First-principles data

Ti substituting for Co at the coincidence interface of Si-terminated CoSi2(111) with Ti(0001), one solute per 0.86 nm² of interface, lattice-matched at 7:12 surface cells with a 10.9° twist, mismatch strain of -2.2% and -2.2% taken up by Ti | DFT (r2SCAN) (remark: not checked against measurements; an idealized interface, with no sites tried inside the Ti; the partner has distorted; the host has moments that may be an artifact; the interface was relaxed in a higher electronic state; the conductor would break within itself first) | free-surface segregation energy from its most stable form, off the lattice sites beside an empty Co site, in bulk CoSi2 (negative if bound) (solute on the CoSi2 fracture surface) -0.38 eV